Simulation summary

Calculations on adsorbed CF on hydroxylated anatase-TiO2(001), 4.7 terminal OH/nm² (adsorbed without dissociation, 0.78/nm²) with r2SCAN+rVV10 (remark: a self-trapped state could be lower; the gap nearly closes, so it's sensitive to the cell and method; the real surface's reconstruction is left out; at best metastable, as a reacted form is lower in r2SCAN+rVV10; a bond of the surface opens) yield a surface deformation energy of 4.29 eV, a ΔE_def of the adsorbate of 0.11 eV, an interaction energy of the deformed adsorbate and surface of -7.62 eV, an Ec^nl contribution to E_ads of -0.15 eV, a change in zero-point energy upon adsorption of 0.13 eV and a highest harmonic vibrational frequency of the adsorbate of 1637 cm-1.
Calculations on MoF6 on pristine cubic (bixbyite) Y2O3(111) (adsorbed without dissociation, 0.52/nm²) with r2SCAN+rVV10 (remark: at best metastable, as a reacted form is lower in r2SCAN+rVV10) yield a surface deformation energy of 1.52 eV, a ΔE_def of the adsorbate of 3.63 eV, an interaction energy of the deformed adsorbate and surface of -8.47 eV and an Ec^nl contribution to E_ads of -0.37 eV.
With r2SCAN+rVV10, we obtain for CO adsorbed on β-Si3N4(0001) bearing 6.0 Si–H bonds and 6.0 NH groups per nm² (adsorbed without dissociation, 0.67/nm²) a surface deformation energy of 0.00 eV, a ΔE_def of the adsorbate of 0.00 eV, an interaction energy of the deformed adsorbate and surface of -0.14 eV, an Ec^nl contribution to E_ads of -0.09 eV, a change in zero-point energy upon adsorption of 0.02 eV and a highest harmonic vibrational frequency of the adsorbate of 2186 cm-1.
With r2SCAN+rVV10, we obtain for RuCp2 adsorbed on zinc-blende ZnS(110), with one H2S for each top Zn, a third of them split into SH and H (adsorbed without dissociation, 0.82/nm²) (remark: the surface is metastable, as it has a lower form) a surface deformation energy of 0.03 eV, a ΔE_def of the adsorbate of 0.03 eV, an interaction energy of the deformed adsorbate and surface of -0.78 eV and an Ec^nl contribution to E_ads of -0.42 eV.
With r2SCAN+rVV10, we obtain for SiH2I2 on Cl-terminated Si(111), all top-layer Si dangling bonds capped by Cl (adsorbed without dissociation, 0.87/nm²) a surface deformation energy of 0.00 eV, a ΔE_def of the adsorbate of 0.00 eV, an interaction energy of the deformed adsorbate and surface of -0.32 eV, an Ec^nl contribution to E_ads of -0.25 eV, a change in zero-point energy upon adsorption of 0.01 eV and a highest harmonic vibrational frequency of the adsorbate of 2261 cm-1.
With r2SCAN+rVV10, we obtain for Ta(NtBu)(NEt2)3 adsorbed on bare In0.5Ga0.5As(110) (adsorbed without dissociation, 0.51/nm²) (remark: the alloy is an ordered stand-in) a surface deformation energy of 0.54 eV, a ΔE_def of the adsorbate of 0.98 eV, an interaction energy of the deformed adsorbate and surface of -3.04 eV and an Ec^nl contribution to E_ads of -1.05 eV.
Calculations on Ti(NMe2)4 adsorbed on bare hexagonal La2O3(0001) (adsorbed without dissociation, 0.83/nm²) with r2SCAN+rVV10 yield a surface deformation energy of 0.35 eV, a ΔE_def of the adsorbate of 1.52 eV, an interaction energy of the deformed adsorbate and surface of -3.90 eV and an Ec^nl contribution to E_ads of -1.00 eV.
With r2SCAN+rVV10, we obtain for DMAS on bare IrO2(110) (adsorbed without dissociation, 0.83/nm²) (remark: partly dissociated, with a bond stretched by over 18%; the thin slab distorts; at best metastable, as a reacted form is lower in r2SCAN+rVV10) a surface deformation energy of 0.74 eV, a ΔE_def of the adsorbate of 1.59 eV, an interaction energy of the deformed adsorbate and surface of -5.70 eV and an Ec^nl contribution to E_ads of -0.61 eV.